Simulation summary

HISS+SOC predicts that Al3Ta2 (P4/m, tetragonal) has an electronic density of states near the Fermi level (within about 0.2 eV) of 0.340 states/eV per atom. PET-OMAD-S (machine-learned potential) gives Al4CuRu3 (P4/mmm, tetragonal) a shear modulus (VRH average) of 92.93 GPa, an E_VRH of 237.9 GPa, an elastic constant C11 of 325.1 GPa, an elastic constant C12 of 84.47 GPa, an elastic constant C13 of 133.8 GPa and an elastic constant C33 of 269.4 GPa.